Simulation summary

## LaCoO3 [No. 2]
r2SCAN, averaged at 300 K results
⟨m_h*⟩: 4.02 m₀

## MnCoIrSi [No. 216]
r²SCAN results
mass per unit volume: 11.23 g/cc
decomposition energy (negative if stable): -12 meV/atom
cohesion energy: 5.50 eV atom⁻¹
DOS(E_F): 0.22 per eV per atom

## Zr5Al3B [No. 193], compare: mixture
PBEsol against the same mixture results
PBEsol decomposition energy ΔE_decomp (compound minus competing-phase mixture): 62 meV/atom

## Ba2VO4 [No. 139]
r2SCAN+U+rVV10 results
volume per atom: 15.0 A^3/atom

## MnFeF6 [C2/c]
r2SCAN+U results
mass per unit volume: 3.71 g/cc
decomposition energy (negative if stable): 15 meV/atom

## LuAgTe2 [No. 10]
HSE06 results
calculated bandgap: 1.47 eV

## Li4Nb2O5 [No. 25]
r²SCAN results
enthalpy of formation: -2.33 eV atom⁻¹

## TiIrP [P-62m]
r²SCAN results
enthalpy of formation: -1.07 eV atom⁻¹